First-principles data

- rhombohedral Ga7Te10 (space group R32): G0W0 with spin-orbit coupling calculated energy band gap 1.7 eV
- SmTmO3 (space group Pnma): HSE06 (remark: 4f levels left out) calculated energy band gap 6.4 eV
- Bi16Zr7SiO40 (space group Cm): r2SCANh calculated energy band gap 2.6 eV
- tetragonal NiIr3 (space group I4/mmm): r2SCAN calculated energy band gap 0.0 eV
- cubic HoP (space group Fm-3m): r2SCAN+rVV10 (remark: 4f levels left out) calculated energy band gap 0.0 eV
- RbBiSe2 (space group R-3m): HSE06 calculated energy band gap 1.7 eV
- orthorhombic Ba2BiInSe5 (space group Cmc2_1): DD-RSH-CAM with spin-orbit coupling calculated energy band gap 1.9 eV [experimental value: optical gap = 1.4 eV (powder, 298 K, diffuse reflectance)]
- orthorhombic Ca2CdSb2 (space group Pnma): HSE06 calculated energy band gap 0.9 eV
- trigonal Bi4GeSe7 (space group P-3m1): r2SCAN+D4 calculated energy band gap 0.7 eV
- orthorhombic K3Sb2Cl9 (space group Pnma): r2SCAN+rVV10 calculated energy band gap 3.1 eV
- orthorhombic Pd4InAs (space group Pmc2_1): r2SCAN calculated energy band gap 0.0 eV
- trigonal SrMn2Sb2 (space group P-3m1): HSE06 calculated energy band gap 0.9 eV